First-principles data

Task: estimate the r²SCAN result for TaMg2N3 [Cmc21].
Answer: largest electro-optic tensor element r_ij 1.15 pm/V, maximum n³r 13.2 pm/V and largest electro-optic n³r normalised to the permittivity along the field 1.31 pm/V

Q: What does HSE06+SOC give for conduction electrons in Cu3AsSeS3 [Cm]?
A: The (PF/τ)_max (300 K) is 4.1 ×10¹⁰ W/(m K² s), the (PF/τ)_max (600 K) is 13 ×10¹⁰ W/(m K² s) and the (PF/τ)_max (900 K) is 24 ×10¹⁰ W/(m K² s).

Q: What does r2SCAN+rVV10 give for In2BiTe4 [P4/nnc]?
A: The energy above the hull (EAH) is 0.0 meV/atom, the energy of cohesion is 2.92 eV per atom, the ρ_calc is 6.24 g/cm^3 and the energy of formation including the spin-orbit interaction is -0.350 eV per atom.

Task: estimate the r²SCAN result for InNi2Nd [Pmma].
Answer: free-carrier plasma frequency 3.7 eV, RMS Fermi speed 0.45 ×10⁶ m/s, ħω_ln 12 meV, Allen–Dynes root-mean-square phonon frequency ω_2 15 meV, electron-phonon coupling constant λ times mean square phonon energy 63 meV² and energy below which phonons contribute 50% of the EPC constant λ 13 meV